Sr5Bi3Br (P63/mcm) was studied in r2SCAN+rVV10, where its Sr–Br nearest-neighbor distance equals 3.17 Å and its Sr–Bi nearest-neighbor distance equals 3.36 Å.
Mg3NiPt2In3 (P-62m, #189) was studied in DFT (r2SCAN), where its absorptive part of the interband relative permittivity at 3 eV equals 10 and its absorptive part of the interband relative permittivity at 5 eV equals 5.5.